antiperovskite Sc₃InN (Pm3̄m) by GGA-PBE => near-Fermi-level density of states (DOS, window half-width ≈ 0.2 eV) 0.494 states/eV per atom